Simulation summary

r²SCAN+rVV10 predicts that LiMgPtGa in P-3m1 has a net magnetization of 0.0 μ_B/atom.
HSE06+D3 predicts that P2S6Sn in R3 has a net magnetization of 0.0 μ_B/atom.
r²SCAN+rVV10 predicts that NbKrF7 in P21/c has a net magnetization of 0.0 μ_B/atom.
r2SCAN predicts that Ba2Cd3O5 in Immm has a net magnetization of 0.0 μ_B/atom.